Simulation summary

Q: What does SevenNet-0 (machine-learned potential) give for a (11-20)-oriented LaY surface (space group P-6m2, No. 187) (7.1 Å film)?
A: The γ<sub>surf</sub> is 0.5 J/m².

Q: What does PBEsol give for the (010) surface of Fe2GeSi (space group Pmn21) (5.5 Å film)?
A: The net magnetization is 1.0 μ_B/atom.

Q: What does r2SCAN give for the (010) surface of GaAlAsP (space group Cm) (17.7 Å film)?
A: The valence band maximum below the vacuum level is 5.6 eV.

Task: estimate the PBEsol result for K<sub>2</sub>Ag<sub>2</sub>TiTe<sub>4</sub> (space group P4<sub>2</sub>/mcm, No. 132).
Answer: calculated band gap 0.8 eV